First-principles data

r²SCAN run on amorphous In-Ga-Zn oxide (In:Ga:Zn = 1:2:1), Ga atom (bonded to 4 O; 3.85 Å from the defect) at interstitial H (charge -1; as a hydroxyl; nearest metals In at 2.5 Å, Zn at 2.6 Å, In at 2.7 Å, In at 2.7 Å and Zn at 2.8 Å) (remark: not checked against measurements; a learned potential made the glass; it may ionize in a larger cell; metals trap two of the electrons, and in HSE06 such forms are almost never as stable as charge +1; includes a lasting rearrangement of the glass; without the cell's charged background, about 0.2 eV higher per unit of positive charge; with the core hole its sign may differ) finished: initial-state Ga 1s binding-energy shift (relative to its element's mean in the defect-free film) = -0.02 eV, initial-state Ga 1s binding-energy shift (relative to the same atom without the defect) = 0.04 eV
r²SCAN run on amorphous Ga2O3, Ga atom (neighbours O at 1.80, 1.82, 1.82 and 1.88 Å; nearest metal Ga at 2.89 Å; 2.51 Å from the defect) at interstitial H (charge +1; as a hydroxyl; nearest metals Ga at 2.5 Å, Ga at 2.5 Å, Ga at 2.8 Å, Ga at 2.9 Å and Ga at 3.2 Å) (remark: not checked against measurements; a learned potential made the glass; includes a lasting rearrangement of the glass; without the cell's charged background, about 0.2 eV higher per unit of positive charge; with the core hole its sign may differ) finished: initial-state Ga 1s binding-energy shift (relative to its element's mean in the defect-free film) = 0.41 eV, initial-state Ga 1s binding-energy shift (relative to the same atom without the defect) = 0.26 eV
r²SCAN run on amorphous Ga-Zn-O with Ga:Zn = 1:1, Ga atom (bonded to 4 O; 3.31 Å from the defect) at an O vacancy (charge 0; the missing O was bonded to 1 Ga and 3 Zn; nearest metals Zn at 1.6 Å, Zn at 1.6 Å, Zn at 1.9 Å, Ga at 2.2 Å and Ga at 3.2 Å) (remark: not checked against measurements; a learned potential made the glass; with the core hole its sign may differ) finished: initial-state Ga 1s binding-energy shift (relative to its element's mean in the defect-free film) = -0.37 eV, initial-state Ga 1s binding-energy shift (relative to the same atom without the defect) = -0.08 eV